HfZrSi2Se8 (space group I-4) by DFT-r2SCAN (remark: doubtful: the gap is so narrow that the bands may be crossed or inverted) => calculated bandgap energy 0.13 eV
SrAsH (space group No. 160) by r²SCANh => calculated bandgap energy 1.47 eV